With DFT-LDA, we obtain for B2NP [Amm2] (remark: doubtful: it includes the strain energy of another functional's geometry) a formation energy of -0.30 eV per atom.
With DFT (PBE), we obtain for barium tin titanium oxide (Ba2SnTiO6) [P4mm] a formation energy of -2.62 eV per atom.
Calculations on FePt2Ni intermetallic [P4/mmm] with DFT-LDA (remark: not the ground state) yield a formation energy of -0.14 eV per atom.
With PET-MAD-S 1.6 (machine-learned potential), we obtain for Hf3Mo3C2N4 [P3m1] a formation energy of -0.77 eV per atom.